First-principles data

Crystal & Space group & System & Theory & Remark & Electron affinity [eV] \\
\hline
nickel selenite & Pnma & (100)-oriented surface, thickness t = 11.7 Å & PBEsol & not the ground state & 6.11 \\
RbLaSe₂ & R3̄m & (112̄0)-oriented surface, thickness t = 8.8 Å & PBEsol & - & 2.15 \\
InGa₂AlP₄ & P3m1 & (112̄0)-oriented surface, thickness t = 5.9 Å & BLYP+D3(BJ) & - & 3.98 \\
HfZr2S3Se3 & - & sheet & LDA & - & 5.39 \\
InB₂P₂As & P3m1 & (112̄0)-oriented surface, thickness t = 5.2 Å & HISS & doubtful: this k-mesh is coarse for a metal & 4.22 \\
InSb₂Se & P1̄ & (010)-oriented surface, thickness t = 13.9 Å & LDA & - & 4.17 \\
ε-HFeO₂ & Pmn2₁ & (100)-oriented surface, thickness t = 8.3 Å & r2SCAN+rVV10 & - & 5.29 \\
CuGaOS & P2₁/c & (001)-oriented surface, thickness t = 14.7 Å & HSEsol & - & 3.86 \\
CsCaSbCl6 & P312 & (11-20) surface, 3.5 Å film & optPBE-vdW & - & 4.17 \\
Cs₄TeHI & I4mm & (100)-oriented surface, thickness t = 14.1 Å & HSEsol & - & 1.33 \\
wurtsalt ZnZrN₂ & - & (112̄0)-oriented surface, thickness t = 4.9 Å & PBEsol & - & 2.55 \\
KHS & Cmcm & (100) surface, 9.3 Å film & PBEsol & - & 1.39 \\
MgCuP & P6₃mc & (112̄0)-oriented surface, thickness t = 7.9 Å & HSE06 & - & 2.86 \\
SrCuBiS₃ & P2₁/m & (001)-oriented surface, thickness t = 8.4 Å & HLE16 & - & 3.84 \\
β-RbCrCl3 & C2/m & (110) surface, 12.0 Å film & LDA & not the ground state & 3.37 \\
LiAuS₂ & C2/m & (100)-oriented surface, thickness t = 13.4 Å & LDA & - & 5.74 \\
In₂Al₂P₃As & P3m1 & (112̄0)-oriented surface, thickness t = 10.1 Å & r²SCAN & - & 3.74 \\
Na2PdH6 & Fm-3m & (111) surface, 16.7 Å film & HSE12s & - & 2.33 \\
MgCdZn₃Te₅ & Cm & (010)-oriented surface, thickness t = 8.8 Å & WC & - & 3.42 \\
HfSSe & C2/m & sheet, 1 layer & HISS & - & 4.97 \\
CsHgBrI2 & P21/m & (010) surface, 10.1 Å film & HSE06 & - & 3.39 \\
ZrSnS₄ & - & 2D form & LDA & - & 6.54 \\
In₂AsSb & I4̄2d & (110)-oriented surface, thickness t = 8.9 Å & HSE06 & - & 3.72 \\
Ta₂RuNiSi₂ & R3m & (112̄0)-oriented surface, thickness t = 8.1 Å & HSE06 & - & 4.24 \\